Q: What does DFT-r2SCAN give for ZrNbMo14 in No. 65?
A: The interband ε2 (0.5 eV) is 59, the interband ε2 (0.75 eV) is 34, the interband ε2 (1 eV) is 34, the interband ε2 (1.25 eV) is 37, the interband ε2 (1.5 eV) is 34 and the interband ε2 (2 eV) is 30.

Task: estimate the DFT-r2SCAN result for CaAgAu in No. 44.
Answer: interband ε2 (0.5 eV) 68, interband ε2 (0.75 eV) 26, interband ε2 (1 eV) 12, interband ε2 (1.25 eV) 12, interband ε2 (1.5 eV) 15 and interband ε2 (2 eV) 16